Computed values

| compound | space group | system | functional | remark | E_vac − E_VBM [eV] | experiment |
|---|---|---|---|---|---|---|
| Ga4 In2 S5 Se1 | Cm | two-dimensional crystal, 1 layer | PBE+D3(BJ) | doubtful | 6.08 | - |
| delta-H4NBr(110) | - | 5.6 Å film | PBE+D3(BJ) | - | 5.67 | - |
| MoSeTe | P63mc | sheet, 2 layers | r2SCAN meta-GGA | doubtful | 5.68 | - |
| α-cristobalite SiO2(100) | - | 7.5 Å film | GGA-PBEsol | - | 8.02 | SiO2 (amorphous): ionisation energy = 9.4 eV |
| Al1 Ga2 P3(11-20) | P3m1 | 3.9 Å film | GGA-PBE | - | 5.71 | - |
| Sc2 Te3 | R-3m | two-dimensional crystal, 1 layer | DFT-LDA | - | 5.42 | - |
| S1 Se1 W1 | P-3m1 | two-dimensional crystal, 5 layers | r2SCAN meta-GGA | doubtful | 4.59 | - |
| Sc2Ge2S5 | P-3m1 | sheet, 2 layers | rev-vdW-DF2 | - | 6.23 | - |
| Ag1 Bi1 P2 Se6 | R-3 | two-dimensional crystal, 3 layers | r²SCAN+rVV10 | doubtful | 5.82 | - |
| BiSbSTe2 | R3m | sheet, 2 layers | PBE+D3(BJ) | doubtful | 5.81 | - |
| Se2 W1 | - | two-dimensional crystal | HSE06 hybrid DFT | - | 5.46 | - |
| CaZn2AsSb | P3m1 | (11-20) surface, 4.3 Å film | GGA-PBEsol | - | 4.63 | - |
| Cs1 Hg1 Se3 Y1(110) | Cmcm | 8.1 Å film | HSE06@PBE | - | 5.77 | - |
| Li1 Nb1 O3(001) | C2/c | 4.9 Å film | GGA-PBEsol | - | 6.33 | - |
| α-LiSiNO(100) | - | 5.2 Å film | r2SCAN meta-GGA | - | 6.05 | - |
| Sc3Al2N5 | I4/mmm | (110) surface, 8.7 Å film | optB88-vdW | - | 3.65 | - |